Calculated properties

We ran DFT-r2SCAN on monoclinic CoAlO3 (P21/c) and found that its net moment is 0.00 μB/atom. We ran r²SCAN+rVV10 on TlAlF6 (R-3) and found that its net moment is 0.00 μB/atom. When hexagonal Zr2CO (P63/mmc) is calculated with DFT-r2SCAN, the net moment is 0.00 μB/atom. We ran r²SCAN+rVV10 on MoZn4In7Sn4Sb16 (P-4) and found that its net moment is 0.09 μB/atom.